MACE-MPA-0 (machine-learned potential) gives RuCu (space group R-3m) (remark: without LO-TO splitting) a highest-frequency Γ mode without LO–TO splitting of 208 cm-1.
PBEsol predicts that rhombohedral InGaAl2O6 (space group R3) (at 2.5 GPa) has a static relative permittivity of 12.2.
PBE0@PBE predicts that YAH (YAlO3) (+1.5% biaxial strain in the (11-20) plane) has a calculated smallest valence-to-conduction band gap at the same k-point of 6.195 eV.
optB88-vdW predicts that Sn2SSe3 (space group P-3m1) (on the lattice of W2SSe3) has a calculated band gap of 0.00 eV.